Computed values

chlorine-terminated Si(001)-2×1 surface, reaction AsH3(g) + Cl* → AsH2* + HCl(g) (exchange with a surface group; the two bonds swap partners) at a surface Si atom, computational cell spanning 2.36 nm^2
functional: r2SCAN+rVV10
Δμz per cell (z outward, surface after the step minus surface before, any gaseous product removed): 0.13 e Å